With r2SCAN+rVV10, we obtain for TaRhGe (Pnma) an incompressibility of 243 GPa.

With r²SCAN, we obtain for hexagonal GaFe3Ta2 (P63/mmc, no. 194) a volume per atom of 13.6 Å^3/atom.